Computed values

Compound & Symmetry & Case & Theory & Remark & Result \\
\hline
reaction Mo(CH2CHCH2)Cp(CO)2* → Mo(cyclo[CCHCHCHCH])(CH2CHCH2)(CO)2* + H* on Mo(111) & - & - & harmonic transition-state theory on optB88-vdW//rev-vdW-DF2 & the same calculation in rev-vdW-DF2 missed its lab check on barriers & log10 of the forward rate constant in s⁻¹ (200 °C) 9.6; log10 of the forward rate constant in s⁻¹ (300 °C) 10.5; log10 of the forward rate constant in s⁻¹ (400 °C) 11.1; log10 of the backward rate constant in s⁻¹ (300 °C, per site at unit coverages) -0.7; log10 of the reaction probability per collision from the gas (300 °C) 0.0 \\
the reaction 2 Al(CH3)3(g) + 1/2 [CoCl2]2(g) + H2(g) → Co(s) + 2 Al(CH3)2Cl(g) + 2 CH4(g) & - & - & r2SCAN+rVV10//rev-vdW-DF2 & this method missed its lab check, putting depositions too far uphill & electronic reaction energy -4.11 eV; reaction free energy with each gas at 1 bar (200 °C) -3.98 eV; reaction free energy with each gas at 1 bar (300 °C) -4.00 eV; reaction free energy with each gas at 1 bar (400 °C) -4.00 eV \\
gas-phase dissociative ionization e⁻ + BH3(NHMe2) → BH2(NHMe2) + H⁺ + 2 e⁻ & - & - & B2GP-PLYP-D3(BJ)//ωB97X-D3(BJ) & not checked against measurements & thermochemical threshold energy at 0 K 17.83 eV \\
Mo(NH$_{2}$)I on β-Mo$_{2}$N(001) with both Mo and N atoms in the terminating layer & - & - & rev-vdW-DF2 & the program warned about an electronic state & shortest bond from adsorbate Mo to surface Mo 2.27 Å; shortest bond from adsorbate I to surface Mo 2.85 Å; shortest bond from adsorbate N to surface Mo 2.16 Å; Mo-I bond length within the adsorbate 2.77 Å; Mo-N bond length within the adsorbate 2.09 Å; N-H bond length within the adsorbate 1.03 Å \\
Ru & P6$_{3}$/mmc & solute Au on the (0001) surface, (01$\bar{1}$9) vicinal slab, no reconstruction, alternating A/B steps, avg. terrace width 10.5 Å, step type: B (close-packed, triangular microfacet), coverage: 1 Au per 8.1 Å of step, adatom site: terrace hcp & GGA-PBEsol & - & height above the unrelaxed terrace 2.10 Å; shortest Au-Ru distance 2.66 Å \\
hydroxylated α-cristobalite SiO$_{2}$(101) (single silanols, 4.9 OH/nm²) & - & Al atom (in C4H9AlO; bonded to O and C, and to 2 O of the surface) of the adsorbed product of the step O-AlMe(OiPr)* + H → O-Al(OiPr)(CH2)* + H2 (earlier: AlMe2(OiPr) monomer binds at O-H and loses Me as CH4), surface coverage 0.61 nm⁻² & HSE06 ΔSCF on r2SCAN+rVV10 geometries & not checked against measurements; the product may have lower forms & core-level Al 2p3/2 binding-energy shift (relative to Al bonded to O and 2 C in gaseous AlMe2(OiPr)) 0.14 eV \\
rupture of the Ge–O linkage of Ge(OH)$_{3}$-OH by the F⁻ anion with water as solvent & - & 1 M etchant, 3 more waters treated explicitly, associative channel & LC-ωPBE-D3(BJ)/SMD//B3LYP-D4 & this method missed its lab check; in ωB97M-V/SMD it lies below a neighboring minimum, so is no barrier from that side & Gibbs energy of the second transition state relative to the separated reactants (2 H transfers, 25 °C) 72.3 kJ/mol \\
amorphous Si$_{3}$N$_{4}$ with surface densities of 4.3 NH$_{2}$ and 4.3 NH per nm² & - & reaction N-H* + Hf(NO3)4 → N-Hf(NO3)3* + HNO3, A = 1.16 nm², P = 10 Pa & transition-state theory on optB88-vdW//r2SCAN+rVV10 & not checked against measurements; its edge-sharing tetrahedra may be unusually reactive; one patch of a glass that a learned potential made; the slab has a lower form & Arrhenius activation energy of desorption of the gaseous product (250 °C) 0.44 eV; log10 of the rate constant of desorption of the gaseous product in s⁻¹ (250 °C) 12.7 \\
PdPb$_{2}$ & I4/mcm & after r2SCAN structural relaxation & LAK & - & ballistic conductance per area (across the (001) plane) 0.576 ×10¹⁵ S/m²; ballistic conductance per area (across the (100) plane) 0.619 ×10¹⁵ S/m²; ballistic conductance per area (across the (110) plane) 0.611 ×10¹⁵ S/m²; ballistic conductance per area (across the (101) plane) 0.606 ×10¹⁵ S/m²; ballistic conductance per area (across the (111) plane) 0.603 ×10¹⁵ S/m² \\
a-InGaZnO$_{4}$ (low density, 4.75 g/cc) & - & Ga atom (bonded to 4 O; 2.37 Å from the defect) at interstitial H (charge -1; as a hydroxyl; nearest metals Ga at 2.4 Å, Zn at 2.7 Å, In at 2.7 Å, In at 2.9 Å and Ga at 2.9 Å) & HSE06 on r2SCAN geometries & such values missed their lab check; a learned potential made the glass; it may ionize in a larger cell; metals trap two of the electrons, and in HSE06 such forms are almost never as stable as charge +1 & quadrupole coupling C_Q of ⁷¹Ga -14.0 MHz \\
Ag–Hf pair (neutral atoms, isolated) & - & lowest-lying state found, unrestricted orbitals & scalar-relativistic Hartree-Fock & unlike r2SCAN's & net number of unpaired spins (1.3 Å apart) 5; net number of unpaired spins (2.4 Å apart) 3 \\
solution-phase equilibrium H$_{3}$SiO$_{4}$⁻ + [Co(H$_{2}$O)$_{6}$]²⁺ ⇌ [Co(H$_{3}$SiO$_{4}$)(H$_{2}$O)$_{5}$]⁺ + H$_{2}$O (solvent: water) & - & ligand, in any protonation state: silicate & r2SCAN-D4/SMD//B3LYP-D4 with 12 explicit outer waters & the same calculation in ωB97M-V/SMD missed its lab check; the method's mean absolute error on like measurements is 1.9 log units & log10 of the binding constant at 25 °C 3.2 \\
bare Al(110) following iodine adsorption, 4.4 × 10¹⁴ cm⁻² I added & - & surface unit cell of 0.90 nm² & rev-vdW-DF2//r2SCAN+rVV10 & r2SCAN+rVV10 missed its lab check on level shifts & work function 4.59 eV; change in work function from the unmodified surface 0.33 eV \\
interstitial O in amorphous In-Ga-Zn oxide (In:Ga:Zn = 2:1:2) & - & at a site where it rests at charge 0 as a peroxide ion, with O bonded to Ga at 2.12 Å, In at 2.23 Å, and O bonded to Ga at 1.94 Å, Zn at 1.97 Å & HSE06 (relaxed in HSE06) & a learned potential made the glass; not checked against measurements, and a related check on crystals missed; one site in one model; the glass itself moved as HSE06 relaxed it & effective correlation energy U -0.83 eV \\
an isolated pair of neutral S and Kr atoms & - & lowest electronic state found, head-on collision, by centre-of-mass energy & scalar-relativistic PBE0 & not checked against measurements & distance of closest approach (at 1000 eV) 0.524 Å; distance of closest approach (at 3000 eV) 0.3469 Å \\
hydrogen interstitial defect in a-Ga-Zn-O, Ga/Zn = 1/5 & - & - & HSE06 (relaxed in HSE06) & a learned potential made the glass; not checked against measurements; the RPA puts such levels lower in energy & standard deviation over sites of the transition level (+1/-1, counting only the hydride at -1) 0.22 eV \\